{"formula": "monoclinic Ta4NiIr7", "sg": "C2/m", "case": "+2% (001) biaxial strain, out-of-plane dimension fixed", "xc": "DFT (r2SCAN)", "mean distance to the nearest neighbour [Å]": 2.724, "shortest distance from Ni to its first shell of neighbours [Å]": 2.721, "longest distance from Ni to its first shell of neighbours [Å]": 2.792}
{"formula": "rhombohedral InZn2", "sg": "R-3m", "xc": "DFT (r2SCAN)", "remark": "doubtful: two programs disagree under PBEsol", "mean distance to the nearest neighbour [Å]": 2.699}
{"formula": "VMn2", "sg": "C2/m", "case": "on the lattice of VMo2", "xc": "DFT (r2SCAN)", "remark": "doubtful", "mean distance to the nearest neighbour [Å]": 2.587, "mean distance from the Mn site to its 8 nearest neighbours [Å]": 2.699}
{"formula": "cubic NaMgAs", "sg": "F-43m", "case": "using the NaMgSb cell parameters", "xc": "DFT (r2SCAN)", "mean distance to the nearest neighbour [Å]": 3.003, "mean distance from the As site to its 8 nearest neighbours [Å]": 3.003}
{"formula": "hexagonal AgF2H", "sg": "P6_3/mmc", "case": "[1-100], [0001] shear strain component = +1.5%", "xc": "DFT (r2SCAN)", "mean distance to the nearest neighbour [Å]": 1.466, "shortest distance from H to its first shell of neighbours [Å]": 1.135, "longest distance from H to its first shell of neighbours [Å]": 1.135}
{"formula": "rhombohedral Lu2RuNi3", "sg": "R-3m", "case": "-3.6% (10-10) biaxial strain, out-of-plane dimension fixed", "xc": "DFT (r2SCAN)", "mean distance to the nearest neighbour [Å]": 2.561, "shortest distance from Ru to its first shell of neighbours [Å]": 2.468, "longest distance from Ru to its first shell of neighbours [Å]": 2.490}
{"formula": "tetragonal Pt2AuCu", "sg": "P4/mmm", "case": "using the Ni2AuCu cell parameters", "xc": "DFT (r2SCAN)", "mean distance to the nearest neighbour [Å]": 2.604, "mean distance from the Pt site to its 12 nearest neighbours [Å]": 2.605}
{"formula": "tetragonal ZrVW", "sg": "P4/nmm", "case": "using the TiVW cell parameters", "xc": "DFT-PBEsol", "mean distance to the nearest neighbour [Å]": 2.630, "mean distance from the Zr site to its 14 nearest neighbours [Å]": 2.966}
{"formula": "hexagonal MoSe3", "sg": "P6_322", "xc": "DFT (r2SCAN)", "remark": "doubtful: the cell's symmetry or starting geometry may have kept it from a lower structure", "mean distance to the nearest neighbour [Å]": 2.479, "mean distance from the Se site to its first shell of neighbours [Å]": 2.479}
{"formula": "Sr2AsCl", "sg": "R-3m", "case": "+3% biaxial strain in the (0001) plane, other dimensions held", "xc": "DFT (r2SCAN)", "mean distance to the nearest neighbour [Å]": 3.164, "shortest distance from Sr to its first shell of neighbours [Å]": 3.106, "longest distance from Sr to its first shell of neighbours [Å]": 3.338}
{"formula": "cubic ZnTe", "sg": "F-43m", "case": "[001], [110] shear strain component = +1.5%", "xc": "DFT (r2SCAN)", "mean distance to the nearest neighbour [Å]": 2.640, "shortest distance from Zn to its first shell of neighbours [Å]": 2.640, "longest distance from Zn to its first shell of neighbours [Å]": 2.653}
{"formula": "Se2S", "sg": "C2", "case": "+1% biaxial strain in the (010) plane, other dimensions held", "xc": "HSE06+D3", "mean distance to the nearest neighbour [Å]": 2.203, "shortest distance from Se to its first shell of neighbours [Å]": 2.203, "longest distance from Se to its first shell of neighbours [Å]": 2.353}
{"formula": "trigonal CdBeZn2S4", "sg": "P3m1", "case": "[1-100], [0001] shear strain component = +4.5%", "xc": "DFT (r2SCAN)", "mean distance to the nearest neighbour [Å]": 2.271, "shortest distance from Zn to its first shell of neighbours [Å]": 2.307, "longest distance from Zn to its first shell of neighbours [Å]": 2.337}
{"formula": "1T-VSe2", "sg": "P-3m1", "case": "[1-100], [11-20] shear strain component = +1.5%", "xc": "r²SCAN+D3(BJ)", "mean distance to the nearest neighbour [Å]": 2.480, "shortest distance from V to its first shell of neighbours [Å]": 2.480, "longest distance from V to its first shell of neighbours [Å]": 2.500}
{"formula": "monoclinic Ba2SnPbO6", "sg": "C2/m", "case": "under uniaxial strain of +2% in the [100] direction, other dimensions fixed", "xc": "hybrid DFT (HSE06)", "mean distance to the nearest neighbour [Å]": 2.218, "shortest distance from Ba to its first shell of neighbours [Å]": 2.748, "longest distance from Ba to its first shell of neighbours [Å]": 3.248}
{"formula": "rutile IrO2", "case": "[100], [001] shear strain component = +3.38%", "xc": "DFT (r2SCAN)", "mean distance to the nearest neighbour [Å]": 1.959, "shortest distance from O to its first shell of neighbours [Å]": 1.959, "longest distance from O to its first shell of neighbours [Å]": 2.002}
{"formula": "tetragonal CoZn3", "sg": "I4/mmm", "case": "using the CoPt3 cell parameters", "xc": "DFT (r2SCAN)", "mean distance to the nearest neighbour [Å]": 2.731, "mean distance from the Zn site to its 12 nearest neighbours [Å]": 2.734}
{"formula": "hexagonal Ti3AsN2", "sg": "P6_3/mmc", "case": "using the Ti3AuN2 cell parameters", "xc": "DFT (r2SCAN)", "mean distance to the nearest neighbour [Å]": 2.224, "mean distance from the As site to its 12 nearest neighbours [Å]": 2.885}
{"formula": "CsZn2", "sg": "Imma", "case": "on the lattice of CsHg2", "xc": "DFT (r2SCAN)", "mean distance to the nearest neighbour [Å]": 2.963, "mean distance from the Zn site to its 4 nearest neighbours [Å]": 3.076}
{"formula": "cubic CaMnCr4Se8", "sg": "F-43m", "case": "under uniaxial strain of +1% in the [111] direction, other dimensions fixed", "xc": "hybrid DFT (HSE06)", "mean distance to the nearest neighbour [Å]": 2.572, "shortest distance from Ca to its first shell of neighbours [Å]": 2.716, "longest distance from Ca to its first shell of neighbours [Å]": 2.717}
{"formula": "orthorhombic VZr2TiN4", "sg": "Cmmm", "case": "using the HfZr2TiN4 cell parameters", "xc": "DFT (r2SCAN)", "remark": "doubtful", "mean distance to the nearest neighbour [Å]": 2.236, "mean distance from the V site to its 6 nearest neighbours [Å]": 2.278}
{"formula": "rhombohedral RbLaSeTe", "sg": "R3m", "case": "using the CsLaSeTe cell parameters", "xc": "DFT (r2SCAN)", "mean distance to the nearest neighbour [Å]": 3.283, "mean distance from the Rb site to its 6 nearest neighbours [Å]": 3.731}
{"formula": "orthorhombic H2Br3", "sg": "Fdd2", "xc": "rVV10", "remark": "doubtful: the k-mesh, or the interpolation on it, may be too coarse", "mean distance to the nearest neighbour [Å]": 1.888, "lattice constant a [Å]": 2.647, "mean distance from the Br site to its 2 nearest neighbours [Å]": 2.647}
{"formula": "tetragonal La2AuAl7", "sg": "P-4m2", "case": "using the Sr2AuAl7 cell parameters", "xc": "DFT (r2SCAN)", "mean distance to the nearest neighbour [Å]": 2.785, "mean distance from the La site to its 16 nearest neighbours [Å]": 3.472}
{"formula": "tetragonal Cu4TiSe4", "sg": "I-42m", "case": "using the Cu4TiS4 cell parameters", "xc": "DFT (r2SCAN)", "mean distance to the nearest neighbour [Å]": 2.307, "mean distance from the Se site to its 5 nearest neighbours [Å]": 2.334}
{"formula": "rhombohedral SrCaBi2O6", "sg": "R3", "case": "-2.25% (10-10) biaxial strain, out-of-plane dimension fixed", "xc": "DFT (r2SCAN)", "mean distance to the nearest neighbour [Å]": 2.160, "shortest distance from Sr to its first shell of neighbours [Å]": 2.448, "longest distance from Sr to its first shell of neighbours [Å]": 2.755}
{"formula": "2H-MoTe2", "sg": "P6_3/mmc", "case": "[1-100], [0001] shear strain component = +1.5%", "xc": "r²SCAN+rVV10", "mean distance to the nearest neighbour [Å]": 2.719, "shortest distance from Mo to its first shell of neighbours [Å]": 2.719, "longest distance from Mo to its first shell of neighbours [Å]": 2.722}
{"formula": "orthorhombic FeGeO3", "sg": "Pmma", "xc": "r²SCAN+rVV10", "mean distance to the nearest neighbour [Å]": 1.813, "lattice constant b [Å]": 3.038, "mean distance from the Fe site to its 4 nearest neighbours [Å]": 2.007}
{"formula": "tetragonal TiCu2Sn", "sg": "P4/mmm", "case": "using the TiCu2Ge cell parameters", "xc": "DFT (r2SCAN)", "mean distance to the nearest neighbour [Å]": 2.607, "mean distance from the Sn site to its 12 nearest neighbours [Å]": 2.682}
{"formula": "Cu4P", "sg": "I4/m", "case": "on the lattice of Cu4As", "xc": "DFT-PBEsol", "mean distance to the nearest neighbour [Å]": 2.533, "mean distance from the P site to its 12 nearest neighbours [Å]": 2.593}
{"formula": "tetragonal Ta4FeCo", "sg": "I422", "case": "[110], [001] shear strain component = +3%", "xc": "DFT (r2SCAN)", "mean distance to the nearest neighbour [Å]": 2.557, "shortest distance from Ta to its first shell of neighbours [Å]": 2.559, "longest distance from Ta to its first shell of neighbours [Å]": 3.248}
{"formula": "orthorhombic Nb3CuAu2Zn6", "sg": "Cmmm", "case": "under uniaxial strain of -3.6% in the [010] direction, other dimensions fixed", "xc": "DFT (r2SCAN)", "mean distance to the nearest neighbour [Å]": 2.644, "shortest distance from Cu to its first shell of neighbours [Å]": 2.610, "longest distance from Cu to its first shell of neighbours [Å]": 2.734}